Calculated properties

C4Ta5Ti3 [P3m1] by LDA -> density of states within about 0.4 eV of the Fermi energy 0.625 states/eV per atom
CoCu2Ni [I-4m2] by PBEsol -> density of states within about 0.4 eV of the Fermi energy 1.111 states/eV per atom, spin polarization around the Fermi energy -67.65 %, maximum spin magnetic moment on a single atom 1.518 μB
Mg4Ag3Au [Im-3m] by WC -> density of states within about 0.4 eV of the Fermi energy 0.289 states/eV per atom
ordered RbCd4As2.5P0.5 [Pm] by PBE (remark: doubtful) -> density of states within about 0.4 eV of the Fermi energy 0.067 states/eV per atom
hexagonal FeGe [P6/mmm], V_Ge (q = 0) (site 2 of 2), 36 atoms per supercell by SCAN -> density of states within about 0.4 eV of the Fermi energy 0.587 states/eV per atom, spin polarization around the Fermi energy -5.91 %, M_tot per cell 37.68 μB, maximum spin magnetic moment on a single atom 2.240 μB
NbRu2Al [P4/mmm], Ga substituting for Al, 25% Ga by LDA -> density of states within about 0.4 eV of the Fermi energy 0.314 states/eV per atom
H4ScTi [R-3m], V_Ti (q = 0), 24 atoms per supercell by PBEsol -> density of states within about 0.4 eV of the Fermi energy 0.259 states/eV per atom
ZrSi2 [Cmcm], neutral Si vacancy (next to 2 Si and 6 Zr), 30-atom cell by PBEsol -> density of states within about 0.4 eV of the Fermi energy 0.261 states/eV per atom
Si4TaTi3 [Pmmm] by LAK -> density of states within about 0.4 eV of the Fermi energy 0.508 states/eV per atom
β-tin Si [I4_1/amd] by SCAN -> density of states within about 0.4 eV of the Fermi energy 0.379 states/eV per atom
Al2CuRu [P4/mmm], Si_Al, sublattice concentration 1/16 by LDA -> density of states within about 0.4 eV of the Fermi energy 0.397 states/eV per atom
Se2Te2VW [P-6m2] by rVV10 -> density of states within about 0.4 eV of the Fermi energy 0.315 states/eV per atom, spin polarization around the Fermi energy -25.19 %, maximum spin magnetic moment on a single atom 0.873 μB